| Crystal | Space group | Case | Functional | Remark | Result |
|---|---|---|---|---|---|
| Y4PtGa12 | Im-3m | gallium-site tin (12-fold site), 1 in 24 | r2SCAN+SOC | doubtful | density of electronic states g(E) within roughly 0.4 eV on either side of the Fermi level 0.275 states/eV per atom |
| Cd3Zn2Se4Te | Imm2 | neutral Se vacancy (next to 3 Cd and 1 Zn), 30-atom cell, from the pure elements | DFT-HSE06 | doubtful: it includes the strain energy of another functional's geometry | formation energy E_f 2.9 eV |
| TaV5C4 | C2/m | (100)-oriented surface, 18.4 Å film | r2SCAN+SOC | doubtful: it includes the strain energy of another functional's geometry | surface energy per unit area 2.5 J/m2 |
| SnSb2Te4 | R-3m | antimony-site niobium, 1 in 8 | r2SCAN+rVV10 | - | total spin magnetic moment of the cell 2 μB; maximum site-projected spin moment 1.642 μB |
| AlB2P2As | I-4m2 | - | DFT-PBEsol | - | lowest optical phonon frequency at Γ (imaginary shown as negative) 142.3 cm⁻¹ |
| La5Cu4Zn | P4/mmm | (110)-oriented surface, 10.2 Å film | DFT-HSE06 | - | density of electronic states g(E) within roughly 0.2 eV on either side of the Fermi level 0.818 states/eV per atom |
| BaFeRhAs2 | I-4m2 | (100)-oriented surface, 7.9 Å film | DFT-r2SCAN | - | surface energy per unit area 0.7 J/m2 |
| Fe5Co3B8 | Pmm2 | C substituting for B (site 6 of 8), 12.5% C | PBEsol+DMFT | - | largest local d moment surviving at long times in the paramagnet 0.729 μB; highest instantaneous on-site magnetic moment of the d electrons 1.819 μB |
| Ca3ZnO4 | Pmn21 | neutral oxygen vacancy (site 2 of 3), 32-atom cell, from the pure elements | DFT (LDA) | doubtful: it includes the strain energy of another functional's geometry | formation energy E_f 5.4 eV |
| Rb2Na2ThO4 | C2/m | neutral oxygen vacancy (3-fold site), 27-atom cell, from the pure elements | DFT-PBEsol | - | formation energy E_f 5.4 eV |
| PdNi4 | - | (110)-oriented film, about 9 Å thick ({100} on the underlying cubic axes) | DFT-HSE06 | doubtful: the run may have ended in a false, metastable or unconverged electronic or spin state | density of electronic states g(E) within roughly 0.2 eV on either side of the Fermi level 0.232 states/eV per atom; spin polarisation in the vicinity of the Fermi level -20.25 %; maximum site-projected spin moment 1.184 μB |
| MnFeCoNi | I-4m2 | - | PBEsol+DMFT | - | largest local d moment surviving at long times in the paramagnet 1.957 μB; highest instantaneous on-site magnetic moment of the d electrons 2.704 μB; QP mass enhancement 3.171 |
| RhPt2Pd8 | C2/m | (110) surface, 11.2 Å film | BEEF-vdW | - | calculated electronic band gap 0.0 eV |
| Rb2TeO2F4 | I4/m | (101)-oriented surface, 20.4 Å film | DFT-r2SCAN | - | surface energy per unit area 0.1 J/m2 |
| V8Au | I4/mmm | (101)-oriented surface, 5.8 Å film | DFT-r2SCAN | - | surface energy per unit area 2.7 J/m2 |
| Y2Rh2Au | P4/mbm | (100)-oriented surface, 10.7 Å film | DFT-HSE06 | - | calculated electronic band gap 0.0 eV |